First-principles data

AuZn2Pb in P4/mmm / DFT-PBEsol / formation energy from the elements 0.03 eV per atom
In8N3As4Bi in P3m1 / PET-OMAD-S (machine-learned potential) / formation energy from the elements 0.14 eV per atom
Ru5Rh3 in Im-3m / AM05 (remark: doubtful) / formation energy from the elements 0.58 eV per atom
ordered CuBTe0.25S0.25Se1.5 in P1 / DFT-HSE06 / formation energy from the elements -0.22 eV per atom
ordered ReS0.5Se0.5Te in R3m / rVV10 / formation energy from the elements 0.07 eV per atom
LaLuP2 in R-3m / DFT-PBEsol / formation energy from the elements -1.55 eV per atom
Pt4NiAl2Si3 in Amm2 / DFT-PBEsol / formation energy from the elements -0.54 eV per atom
HfS2I2 in P-1 / DFT (LDA) (remark: doubtful: it includes the strain energy of another functional's geometry) / formation energy from the elements -1.22 eV per atom
V5CuOs4 in P4/mmm / r2SCAN-L (remark: doubtful: it includes the strain energy of another functional's geometry) / formation energy from the elements -0.18 eV per atom
HoSb2O4Cl in P4/mmm / DFT-PBEsol / formation energy from the elements -2.04 eV per atom
Pb4Sn3Se2Te5 in R3m / DFT (LDA) (remark: doubtful: it includes the strain energy of another functional's geometry) / formation energy from the elements -0.40 eV per atom
PbHg2BeTe4 in R3m / PET-OMAD-S+D3(BJ) (machine-learned potential) / formation energy from the elements -0.02 eV per atom